DFT results

Task: estimate the LAK on r2SCAN geometries result for a Ga atom (bonded to 4 O; 3.20 Å from the defect) at an O vacancy holding one H (charge +1; as H on metal; the missing O was bonded to 1 In and 2 Ga; nearest metals Ga at 2.1 Å, In at 2.5 Å, Ga at 2.6 Å, Ga at 3.2 Å and Ga at 3.4 Å) in amorphous In-Ga-Zn oxide (In:Ga:Zn = 1:4:1) (remark: such values missed their lab check; a learned potential made the glass).
Answer: quadrupole coupling C_Q of ⁷¹Ga -10.4 MHz

Task: estimate the r2SCAN+rVV10//rev-vdW-DF2 result for the dissociation of adsorbed HCOOH into adsorbed HCOO and H on (CH3)3CN-precovered Mo(110) (2.9 (CH3)3CN per nm²) (lateral cell area: 1.75 nm²) (remark: the same calculation in rev-vdW-DF2 missed its lab check on clean surfaces' barriers; the clean surface's cell may differ in width).
Answer: energy of the transition state less that on the clean surface, both relative to the gas 0.20 eV

Q: What does r2SCAN give for a Ga atom (bonded to 4 O; 2.71 Å from the defect) at an O vacancy holding two H (charge 0; as two H on metals; the missing O was bonded to 3 Ga; nearest metals Ga at 1.7 Å, Ga at 1.9 Å, Ga at 2.1 Å, Zn at 2.9 Å and Ga at 3.0 Å) in amorphous Ga-Zn mixed oxide with a molar Ga-to-Zn ratio of 5:1 (remark: such values missed their lab check; a learned potential made the glass)?
A: The quadrupole coupling C_Q of ⁷¹Ga is -8.8 MHz and the field-gradient asymmetry η is 0.67.

Task: estimate the RPBE on r2SCAN geometries result for solute Be atoms in Zr in P63/mmc (remark: the same calculation in r2SCAN missed its lab check).
Answer: equilibrium activation energy of diffusion as an interstitial, from its most stable site 1.28 eV

Q: What does HSE06 give for interstitial oxygen near the interface between GeO2 and Ge(001) (depth 1.2 Å in Ge (interface 1), bonded to 2 Ge in charge state 0 and to 2 Ge in charge state -2) (remark: one site in one model; its rebonding leaves an atom further out short of a bond; its depth differs with its charge; this method missed its lab check)?
A: The isotropic Ge-73 hyperfine coupling of the atom with the most spin (charge state -1) is -251.6 MHz.

Q: What does r2SCAN+rVV10 give for the band of the bend of OH bonded to two Zr (the 3rd highest in wavenumber of 3 such; 3 modes per cell) at the reacting site before the step O-H* + MoO2Cl2 → O-MoO2Cl* + HCl on hydroxylated monoclinic ZrO2(001) (bridging OH density 7.5 nm⁻²) (A_cell = 1.1 nm²) (remark: not checked against measurements; less sure, as it couples to atoms that were held)?
A: The infrared intensity (per cell, field normal to the surface) is 81 km/mol.

Task: estimate the rev-vdW-DF2 result for the reaction Ru(Me-amd)2(CO)2* → Ru(CH3NC(CH3)NCH2)(Me-amd)(CO)2* + H* on Ru(10-15) precovered with 10.6 B per nm² (1.69 nm² cell, Me-amd: N,N'-dimethylacetamidinate) (remark: this method missed its lab check on clean surfaces' barriers; the surface itself rearranges; a bond is so stretched that an adsorbate may be little more than its pieces; the barrier may be far too high, as the path may not begin at the reactant's lowest pose; the search may have missed a lower arrangement of the layer).
Answer: activation barrier from the adsorbed reactant 0.72 eV

Task: estimate the r2SCAN result for Si3Ge (P-4m2) with a substitutional Bi concentration of 3.8×10²⁰/cm³ (3.12% of Ge lattice sites) (ordered alloy, periodic dopants in charge state q = 0, undoped lattice parameters from r2SCAN, w/o SOC) (remark: not checked against measurements).
Answer: calculated band gap of the undoped host 0.553 eV

Q: What does transition-state theory on PBEsol with r2SCAN+rVV10's prefactor give for a single Bi adatom at a close-packed step of Pt(100) (remark: the same calculation in r2SCAN+rVV10 missed its lab check on barriers)?
A: The rate per path of hopping on the terrace (25 °C) is 2.5e-06 s⁻¹, the rate per path of hopping on the terrace (100 °C) is 0.0098 s⁻¹, the rate per path of hopping on the terrace (250 °C) is 120 s⁻¹ and the rate per path of hopping on the terrace (400 °C) is 22000 s⁻¹.

Q: What does r2SCAN-D4/SMD//B3LYP-D4 with 12 explicit outer waters give for the solution-phase equilibrium NH2OH + [Sn(NH2OH)(H2O)4]²⁺ ⇌ [Sn(NH2OH)2(H2O)2]²⁺ + 2 H2O (solvent: water) (ligand, in any protonation state: hydroxylamine) (remark: the same calculation in ωB97M-V/SMD missed its lab check; the method's mean absolute error on like measurements is 2.9 log units)?
A: The log10 of the binding constant at 25 °C is 5.7.

Q: What does HSE06 give for N_O near the interface of the SiO2-capped polar faces of Al0.25Ga0.75N (2.5 Å into amorphous SiO2 from interface 2 (N face, (000-1), of Al0.25Ga0.75N), site bonded to 2 Si) (remark: one site in one model; this method missed its lab check)?
A: The isotropic N-14 hyperfine coupling of the atom with the most spin (charge state +2) is 42.5 MHz.

Q: What does transition-state theory on PBEsol with r2SCAN+rVV10's prefactor give for an isolated In adatom at the B-type step (triangular microfacet) on Al(111) (remark: the same calculation in r2SCAN+rVV10 missed its lab check on barriers; only a scale, as the barrier is under 3 kT)?
A: The rate per path of descending the step by a hop (400 °C) is 3.7e+10 s⁻¹.